DFT results

Calculations on aqueous [Ni(C6H18N4)(H2O)2]²⁺ (octahedral, triplet, ligand bound by 4 amine N; ligand, in any protonation state: triethylenetetramine) with B3LYP-D4/C-PCM with no outer waters yield a distance from the most positive H to its bonded O atom of 0.971 angstrom, a zero-point energy of 831.7 kJ mol⁻¹ and a CN_Ni of 6.
Calculations on aqueous [TiO(C2H6O2)(H2O)3]²⁺ (distorted octahedral, singlet, ligand bound by 2 alcohol OH, protonated at coordinated alcohol O ×2; ligand, in any protonation state: ethylene glycol) with B3LYP-D4/C-PCM with no outer waters yield a distance from the most positive H to its bonded O atom of 0.972 angstrom, a zero-point energy of 431.2 kJ mol⁻¹ and a CN_Ti of 6.
Calculations on aqueous [Hg(C2H7NO)2]²⁺ (roughly seesaw, singlet, ligand bound by 2 alcohol OH and 2 amine N, protonated at coordinated alcohol O ×2; ligand, in any protonation state: ethanolamine) with B3LYP-D4/C-PCM with no outer waters yield a distance from the most positive H to its bonded O atom of 0.969 angstrom, a zero-point energy of 532.5 kJ mol⁻¹ and a CN_Hg of 4.
With B3LYP-D4/C-PCM with no outer waters, we obtain for aqueous [Ge(C6H5O3)(OH)3(H2O)] (distorted octahedral, singlet, ligand bound by 1 carbonyl O and 1 phenolic O; ligand, in any protonation state: maltolate) a distance from the most positive H to its bonded O atom of 0.971 angstrom, a zero-point energy of 438.8 kJ mol⁻¹ and a CN_Ge of 6.
Calculations on [Fe(C₄H₅NO₄)(H₂O)₃]+ (solvent: water) (distorted octahedral, sextet, ligand bound by 1 amine N and 2 carboxyl O; ligand, in any protonation state: iminodiacetate) with B3LYP-D4/C-PCM with no outer waters yield a distance from the most positive H to its bonded O atom of 0.973 angstrom, a zero-point energy of 461.0 kJ mol⁻¹ and a CN_Fe of 6.
Calculations on aqueous-phase [ReO₃(C₂HO₄)(H₂O)₂] (distorted octahedral, singlet, ligand bound by 1 carboxyl O, protonated at carboxyl O; ligand, in any protonation state: oxalate) with B3LYP-D4/C-PCM with no outer waters yield a distance from the most positive H to its bonded O atom of 0.974 angstrom, a zero-point energy of 259.1 kJ mol⁻¹ and a CN_Re of 6.
Calculations on [Hg(C₂O₄)(OH)(H₂O)]⁻(aq) (distorted seesaw, singlet, ligand bound by 2 carboxyl O; ligand, in any protonation state: oxalate) with B3LYP-D4/C-PCM with no outer waters yield a distance from the most positive H to its bonded O atom of 0.970 angstrom, a zero-point energy of 158.2 kJ mol⁻¹ and a CN_Hg of 4.